Calculated properties

Formula & System & Functional & Remark & Harmonic wavenumber [cm-1] & Band position with Morse anharmonic correction [cm-1] & Vibrational wavenumber in the harmonic approximation with hydrogen exchanged for deuterium [cm-1] \\
\hline
α-cristobalite SiO₂(101) with a single-silanol density of 4.9 nm⁻² & band of the O-H stretch of OH bonded to Hf (the 2nd highest in wavenumber of 3 such; one mode per cell) at the reacting site before the step Hf-O-H* + AlMe3 → Hf-O-AlMe2* + CH4 (earlier: HfCl4 binds at O-H and loses Cl as HCl, then H2O replaces the grafted group's Cl with OH, releasing HCl (three times)), supercell cross-section 1.6 nm² & r2SCAN+rVV10 & such values missed their lab check in r2SCAN+rVV10 & 3852 & 3667 & 2806 \\